DFT results

HSE gives MoNiCu (P-6m2, #187) a N(E) within ~0.2 eV of EF of 0.282 states/eV per atom and an average electron speed at the Fermi level of 5.981 10⁵ m/s. r²SCAN gives the (100) ScZr2Ni2 surface (P4/mbm, #127) (film thickness 3.6 Å) an average nearest-neighbour interatomic distance of 2.484 angstrom, a slab thickness between the outermost nuclei of 2.449 angstrom and a minimum interatomic distance of 2.457 angstrom. LDA predicts that a neutral Se vacancy in a sheet of ordered GaTe0.5Se0.5 (32-site supercell) has a computed largest energy gap near the Fermi level of 0.689 eV and a computed HOMO-LUMO energy gap ΔEHL of 0.689 eV. HSEsol predicts that a neutral Ti vacancy in Ti3Cu4Si2 (P-62m, #189) (27-site supercell) has a N(E) within ~0.4 eV of EF of 0.376 states/eV per atom. r²SCAN+D3(BJ) gives Au substituting for Ca in CaGe2O5 (Pbam) (1 in 4) a total spin magnetic moment of the cell of 1 μ_B and a highest spin magnetic moment among all atomic sites of 0.545 μ_B. PET-OMAD-S (machine-learned potential) predicts that a Ti-on-Sn substitution (site 1 of 2) in Sn6AsTe3S2 (C2/m, #12) (1-in-18 replacement) has an energy of substitution of -1.35 eV. GGA-PBEsol predicts that La substituting for Mo (site 1 of 2) in δ-MoN (P63mc) (1 in 16) has an energy of substitution of 2.41 eV. r²SCAN predicts that MgCu2In2S5 (Cm, #8) has a V/N of 21.5 Å3/atom. GGA-PBEsol predicts that Ti4Ir3 (P6_3/m, #176) (remark: without LO-TO splitting) has a top zone-centre optical mode of 308 cm-1. LDA gives an atomically thin sheet of Sn2O3 (C2/m, #12) (1-layer-thick film) a cleavage energy Ecl of 0.56 J/m2. r²SCAN predicts that an Y-on-Ti substitution (10-fold site) in Ti2PtNiSi2 (R3m, #160) (1-in-8 replacement) has an energy of substitution of 0.90 eV. GGA-PBEsol gives an Ag-on-Sb substitution in ordered HfSb0.25As0.5P0.25 (P-6m2, #187) (1-in-4 replacement) an energy of substitution of 2.06 eV. MACE-MPA-0 (machine-learned potential) gives CrAsSe (P213) a bulk modulus of 62 GPa. vdW-DF-cx gives the (110) Zr3ZnIn2 surface (P4/mmm, #123) (film thickness 8.7 Å) a computed bandgap energy of 0.00 eV. LDA predicts that Sb2STe2 (R-3m) has a ΔEf of -0.21 eV atom⁻¹. LC-ωPBE predicts that SrCuCrS3 (P2_1/m, #11) has a computed largest energy gap near the Fermi level of 5.981 eV, a computed HOMO-LUMO energy gap ΔEHL of 5.981 eV and a highest spin magnetic moment among all atomic sites of 2.975 μ_B.